First-principles data

Fe2BiNbO6 [R3]
functional: r2SCAN
remark: doubtful
CBM effective mass: 3.10 m0

RbBrF<sub>2</sub> [P6<sub>3</sub>/mmc]
functional: r2SCAN
CBM effective mass: 1.14 m0

CdSn2I3Br3 [Cm]
functional: HSE06
CBM effective mass: 0.42 m0

Cs<sub>2</sub>CaCd<sub>2</sub>Te<sub>4</sub> [C2/m]
functional: BLYP
CBM effective mass: 0.40 m0